Calculated properties

Q: What does DFT-HSE06 give for Ru7Cu (Fm-3m) (remark: doubtful: it includes the strain energy of another functional's geometry)?
A: The energy of formation is 0.35 eV/atom.

Task: estimate the rVV10 result for Y$_2$N (R$\bar{3}$m).
Answer: energy of formation -1.13 eV/atom

Q: What does HSE12s give for MgCN$_2$ (R$\bar{3}$m) (under biaxial strain of -0.5% in the (11$\bar{2}$0) plane)?
A: The calculated band gap is 5.25 eV.

Q: What does SCAN+rVV10 give for CdZn$_3$Se$_2$Te$_2$ (R3m)?
A: The energy of formation is -0.53 eV/atom.